DFT results

Crystal; Symmetry; Case; Theory; Result
hexagonal Cs2CdHgSb2 (cesium cadmium mercury antimonide); P-6m2; -; PBEsol; "G_VRH 13.76 GPa; Young's modulus (Voigt–Reuss–Hill average) 34.45 GPa; elastic constant C11 60.76 GPa; elastic constant C12 26.10 GPa; elastic constant C13 7.81 GPa; elastic constant C33 27.29 GPa"
tetragonal CaMgPH; P4/nmm; -; PBEsol; softest optical mode frequency at q = 0 (negative if unstable) 98.35 cm^-1
monoclinic InGaAl2N4 (indium gallium aluminum nitride); C2/m; under an applied pressure of 8 GPa; HSE06; calculated band gap 3.70 eV
hexagonal Y3PtGa3Si2 (yttrium platinum gallium silicide); P-62m; -; WC; N(E) within ~0.2 eV of E_F 0.442 states/eV per atom